DFT results

| Formula | Space group | Case | Theory | Result |
|---|---|---|---|---|
| TaVIr6Al4 | I4/mmm | +2.4% uniaxial strain along [001] | PBEsol | lowest zone-centre optic mode frequency (negative when imaginary) 86.26 1/cm |
| KAu2PSe4 | No. 23 | under 1.5 GPa pressure | HSE06 | unit cell dimension a 6.426 Å; unit-cell edge length b 8.052 Å; unit-cell parameter c 8.368 Å; density ρ 5.983 g/cm³; ⟨d_NN⟩ 2.428 Å; shortest bond length from P to its first coordination sphere 2.225 Å |
| Sn3HfO8 | No. 65 | - | HISS+SOC | calculated minimum direct band gap 5.130 eV |
| NbRhCu4 | No. 216 | - | r2SCAN+rVV10 | average DOS within approximately ±0.2 eV of the Fermi level 0.292 states/eV per atom |